DFT results

HSE06-D3(BJ)//r²SCAN+rVV10 with a ωB97M-V cluster correction run on Si(110), with one H on each top Si atom, etch step (*Si)(*SiH)2SiH + HBr(g) → (*Si)(*SiH)2SiBr + H2(g) (HBr replacing H), 1.25 nm² cell (remark: r2SCAN+rVV10 missed its lab check on barriers) finished: activation barrier (from the adsorbed state) = 1.38 eV, transition-state energy (relative to the separated reactants) = 1.26 eV, reverse barrier (from the adsorbed products) = 1.44 eV
PBE0-D3(BJ) on r²SCAN+rVV10 geometries run on Si2N2O (amorphous), reaction Si-N + H2O → Si-OH + H-N of one molecule with one Si-N bond, at the bond with the most stable TS found (remark: barely checked against measurements; a learned potential made the glass; probably about 0.2 eV too low, to judge by coupled cluster on molecules) finished: activation barrier (from the molecule's lowest state beside the bond) = 0.38 eV
HSE06-D3(BJ)//r²SCAN+rVV10 run on dimerized Ge(100)-(2×1) with one terminal Ge-H bond per dimer atom, etch step (*Ge)2(*GeH)GeH + H2O(g) + H2O(g) → (*Ge)2GeH(OH) + *GeH2 + H2O(g) (H2O breaking the Ge-Ge dimer bond, with a second H2O as the proton's relay), 1.28 nm² surface cell (remark: r2SCAN+rVV10 missed its lab check on barriers) finished: activation barrier (from the adsorbed state) = 1.17 eV, transition-state energy (relative to the separated reactants) = 0.64 eV, reverse barrier (from the adsorbed products) = 0.86 eV, overall barrier (largest rise from any state to a later one, desorption included) = 1.17 eV
RPBE//r²SCAN+rVV10 run on NH2/NH-terminated β-Si3N4(0001) (6.0 NH2 nm⁻², 6.0 NH nm⁻²), reaction N-H* + Zr(NEtMe)4 → N-Zr(NEtMe)3* + HNEtMe (first ligand exchange), 1.50 nm² surface cell (remark: r2SCAN+rVV10 missed its lab check on barriers) finished: activation barrier (from the adsorbed state) = 1.06 eV, transition-state energy (relative to the separated reactants) = 2.34 eV, reverse barrier (from the adsorbed products) = 0.26 eV
HSE06-D3(BJ)//r²SCAN+rVV10 run on methylated amorphous SiO2 (a model of SiOCH), with 2.8 Si-CH3 and 1.4 OH per nm², reaction O-H* + Si(nBu)(OH)3 → O-Si(nBu)(OH)2* + H2O (Si(nBu)(OH)3 = butyltrihydroxysilane), 1.45 nm² cell (remark: r2SCAN+rVV10 missed its lab check on barriers; one patch of a glass that a learned potential made; the slab may have a lower form) finished: activation barrier (from the adsorbed state) = 1.48 eV, transition-state energy (relative to the separated reactants) = 0.25 eV
RPBE//r²SCAN+rVV10 run on adsorbate-free Pt(111), etch step CHF3(g) → CHF2 (on 1 Pt) + F (on 1 Pt) (CHF3 breaking its C-F bond), 1.07 nm² surface cell (remark: not checked against measurements; its electronic state is in doubt) finished: activation barrier (from the adsorbed state) = 2.42 eV, transition-state energy (relative to the separated reactants) = 2.61 eV, reverse barrier = 1.54 eV, overall barrier (largest rise from any state to a later one) = 2.61 eV
RPBE//r²SCAN+rVV10 run on InP(100)-(2×2), ending in P dimers with one H each, etch step *In + *PH + HF(g) + NH3(g) → *In-F + *PH-H + NH3(g) (HF splitting its H-F bond over In and PH, with NH3 as the proton's relay), 1.39 nm² cell (remark: not checked against measurements) finished: activation barrier (from the adsorbed state) = 0.84 eV, transition-state energy (relative to the separated reactants) = 0.21 eV, reverse barrier (from the adsorbed products) = 0.41 eV
HSE06-D3(BJ)//r²SCAN+rVV10 run on amorphous HfO2 surface bearing 6.7 OH groups per nm², reaction O-H* + Hf(OtBu)4 → O-Hf(OtBu)3* + tBuOH (Hf(OtBu)4 = tetrakis(tert-butoxo)hafnium) at a full inhibitor layer of (dimethylamino)trimethylsilane (bound by SiMe3(NMe2) + H* → SiC3H9* + C2H7N; 2.5 per nm²), less one molecule per cell,, 1.19 nm² supercell (remark: not checked against measurements; crowded by its periodic images; one patch of a glass that a learned potential made) finished: activation barrier (from the adsorbed state) = 1.63 eV
r²SCAN+rVV10 run on W(110) with its terrace covered by 8.0 F per nm², etch step *WF5 + *F → WF6(g) (the W is an adatom, and takes F from the terrace), 1.13 nm² surface cell (remark: not checked against measurements; a higher saddle may lie on the way) finished: activation barrier = 1.61 eV, reverse barrier (from the adsorbed products) = 0.08 eV, overall barrier (largest rise from any state to a later one, desorption included) = 3.55 eV
HSE06-D3(BJ)//r²SCAN+rVV10 with a ωB97M-V cluster correction run on Si(001)-2×1 with Cl termination, reaction BH3(g) + Cl* → BH2* + HCl(g) (exchange with a surface group; the two bonds swap partners) at a surface Ge atom next to Si, 2.36 nm² supercell (remark: not checked against measurements) finished: activation barrier (from the adsorbed state) = 2.01 eV, transition-state energy (relative to the separated reactants) = 1.75 eV, reverse barrier (from the adsorbed products) = 1.70 eV, overall barrier (largest rise from any state to a later one, desorption included) = 2.01 eV
HSE06-D3(BJ)//r²SCAN+rVV10 run on H-covered 4H-SiC(0001) with bilayer steps, reaction SiH2(g) + H* → SiH3* (insertion in a surface bond) at a surface C atom at a step's edge, 2.62 nm² cell (remark: not checked against measurements; a barrierless path may exist) finished: activation barrier (from the adsorbed state) = 0.72 eV, reverse barrier = 2.82 eV, overall barrier (largest rise from any state to a later one) = 0.72 eV
r²SCAN+rVV10 run on uncovered β-Ga2O3(010), reaction Hf(NMe2)4 → Hf(NMe2)3* + NMe2* (dissociative adsorption), 1.37 nm² surface cell (remark: this method missed its lab check on barriers; a lower path may exist; the saddle may be that of another motion) finished: activation barrier (from the adsorbed state) = 0.31 eV, transition-state energy (relative to the separated reactants) = -4.81 eV, reverse barrier = 1.78 eV
rev-vdW-DF2//r²SCAN+rVV10 run on otherwise clean (10-10)-oriented In0.25Ga0.75N surface, reaction H* + H* → H2(g) (recombinative desorption) at two bonded surface atoms (Ga-H and N-H), 1.39 nm² surface cell (remark: r2SCAN+rVV10 missed its lab check on barriers; one random arrangement of the alloy) finished: activation barrier = 2.32 eV, reverse barrier (from the adsorbed products) = 0.72 eV
rev-vdW-DF2//r²SCAN+rVV10 run on Mo(110) with its terrace covered by 3.6 I per nm², etch step *MoI3 + *I → MoI4(g) (the Mo is an adatom, and takes I from the terrace), 1.12 nm² surface cell (remark: not checked against measurements) finished: activation barrier = 0.17 eV, reverse barrier (from the adsorbed products) = 0.21 eV
rev-vdW-DF2//r²SCAN+rVV10 run on clean GaN(0001) with a 2×2 Ga-adatom reconstruction, reaction GaCl3(g) → GaCl2* + Cl* (dissociative adsorption; GaCl2 goes to the Ga adatom and Cl to the Ga rest atom) at an adatom and the nearest rest atom (bare Ga and bare Ga), 1.05 nm² surface cell (remark: r2SCAN+rVV10 missed its lab check on barriers; the saddle may be that of another motion) finished: activation barrier (from the adsorbed state) = 0.43 eV, transition-state energy (relative to the separated reactants) = -2.49 eV, reverse barrier = 0.92 eV
PBE0-D3(BJ) on r²SCAN+rVV10 geometries run on AlN (amorphous), reaction Al-N + NH3 → Al-NH2 + H-N of one molecule with one Al-N bond, reaction at one typical 1.9 Å bond, where the attacked Al has 4 N ligands and the departing N binds 4 Al at 112°, 116° and 121° to that bond (remark: barely checked against measurements; a learned potential made the glass; other bonds change too; probably about 0.2 eV too low, to judge by coupled cluster on molecules; the search is unsure in glasses with a metal; next to no barrier is left with zero-point energy; the attacked bond doesn't fully break) finished: activation barrier (from the molecule's lowest state beside the bond) = 0.13 eV
rev-vdW-DF2//r²SCAN+rVV10 run on amorphous WO3 with 4.1 OH/nm² (model of the native oxide on W), reaction O-H* + Ru(cymene)(chd) → O-Ru(chd)(cymene·H)* (Ru(cymene)(chd) = (1,3-cyclohexadiene)(p-cymene)ruthenium), 1.46 nm² supercell (remark: r2SCAN+rVV10 missed its lab check on barriers; a lower path may exist; an electron probably moves on adsorption; one patch of a glass that a learned potential made; the adsorbed molecule is an ion) finished: activation barrier (from the adsorbed state) = 1.85 eV
HSE06-D3(BJ)//r²SCAN+rVV10 run on amorphous Al2O3 with 7.2 OH per nm², etch step *Al + *OH + HCl(g) → *Al-Cl + H2O(g) (HCl turning OH into H2O), 1.11 nm² cell (remark: not checked against measurements; a higher saddle may lie on the way; one patch of a glass that a learned potential made; the saddle covers only a later part of the step; the surface is metastable, as it has a lower form) finished: activation barrier (from the start of the path) = 0.27 eV, transition-state energy (relative to the separated reactants) = -0.54 eV, overall barrier (largest rise from any state to a later one, desorption included) = 0.28 eV
RPBE//r²SCAN+rVV10 run on β-ZrF4 (100) surface, ligand transfer F* + Hacac → acac* + HF, which hands acac to a top Zr atom (originally bonded to 6 F), 1.54 nm² surface cell (remark: r2SCAN+rVV10 missed its lab check on barriers) finished: activation barrier (from the adsorbed state) = 0.68 eV, transition-state energy (relative to the separated reactants) = 0.43 eV, reverse barrier (from the adsorbed products) = 0.19 eV, overall barrier (largest rise from any state to a later one, desorption included) = 0.68 eV
r²SCAN+rVV10 run on amorphous MoO3 surface bearing 4.1 OH groups per square nanometer, a model of the native oxide on Mo metal, reaction Ru(tmm)(CO)3 → Ru(tmm)(CO)2* + CO (Ru(tmm)(CO)3 = tricarbonyl(trimethylenemethane)ruthenium) at a full inhibitor layer of acetic acid (bound by AcOH + OH* → C2H3O2* + H2O; 4.1 per nm²), 1.46 nm² supercell (remark: not checked against measurements; a structure isn't fully relaxed; from a constrained structure, not a true saddle; one patch of a glass that a learned potential made; the reference layer relaxed to a lower form) finished: activation barrier (from the adsorbed state) = 1.81 eV
RPBE//r²SCAN+rVV10 run on TiN(100) (clean surface), reaction SiMe3(OMe) → C4H11OSi* + H* (by C-H scission, on the surface's metal atoms; SiMe3(OMe) = methoxytrimethylsilane), 1.16 nm² supercell (remark: r2SCAN+rVV10 missed its lab check on barriers) finished: activation barrier (from the adsorbed state) = 1.69 eV, transition-state energy (relative to the separated reactants) = 2.13 eV
rev-vdW-DF2//r²SCAN+rVV10 run on Cu2O(100) surface bearing 5.6 bridging OH groups per nm², representing the native oxide of copper, reaction CoCp(CO)2 → C7H4CoO2* + H* (by C-H scission; CoCp(CO)2 = dicarbonyl(cyclopentadienyl)cobalt), 1.43 nm² supercell (remark: r2SCAN+rVV10 missed its lab check on barriers) finished: activation barrier (from the adsorbed state) = 1.34 eV, transition-state energy (relative to the separated reactants) = 0.69 eV
HSE06-D3(BJ)//r²SCAN+rVV10 run on α-AlF3(01-12) at its sixfold site, ligand transfer F* + Zn(CH3)2 → CH3* + ZnF(CH3), which hands CH3 to a top Al atom (originally bonded to 6 F), 1.92 nm² cell (remark: r2SCAN+rVV10 missed its lab check on barriers; a higher saddle may lie on the way; a lower path may exist; the barrier may be largely the molecule's release from another site; the saddle may be that of another motion) finished: activation barrier (from the adsorbed state) = 2.13 eV, transition-state energy (relative to the separated reactants) = 1.06 eV, reverse barrier (from the adsorbed products) = 0.54 eV, overall barrier (largest rise from any state to a later one, desorption included) = 2.13 eV
r²SCAN+rVV10 run on pristine (001) facet of monoclinic-phase ZrO2, etch step HBr(g) → Br (on 2 Zr) + H (on 1 O) (HBr splitting its H-Br bond, starting over Zr and O), 1.07 nm² surface cell (remark: not checked against measurements; no saddle was found; the surface is metastable, as it has a lower form) finished: activation barrier (from the start of the path) = 0.00 eV
r²SCAN on r²SCAN+rVV10 geometries run on hydrogenated a-SiCN containing 39 atom % H (Si36N22C28H54 supercell), reaction Si-N + HBr → Si-Br + H-N of one molecule with one Si-N bond, mean of representative bonds, n = 3 (remark: barely checked against measurements; the glass is a bond-switching model; probably about 0.2 eV too low, to judge by coupled cluster on molecules; many such bonds gave no path; at some sites the molecule is no longer intact at the start) finished: activation barrier (from the molecule's lowest state beside the bond) = 0.80 eV
r²SCAN+rVV10 run on clean RuAl(110) slab, etch step HBr(g) → Br (on 2 Ru) + H (on 2 Ru) (HBr breaking its H-Br bond), 1.00 nm² surface cell (remark: not checked against measurements; no saddle was found; r2SCAN+rVV10's magnetism here may be an artefact) finished: activation barrier (from the start of the path) = 0.00 eV
ωB97M-V//r²SCAN+rVV10 run on amorphous TiO2 with 4.1 OH per nm², reaction O-H* + Hf(MeCp)2Me(OMe) → O-Hf(MeCp)2(OMe)* + CH4 (Hf(MeCp)2Me(OMe) = methoxo(methyl)bis(methylcyclopentadienyl)hafnium), 1.46 nm² cell (remark: r2SCAN+rVV10 missed its lab check on barriers; one patch of a glass that a learned potential made) finished: activation barrier (from the adsorbed state) = 0.58 eV, transition-state energy (relative to the separated reactants) = -1.17 eV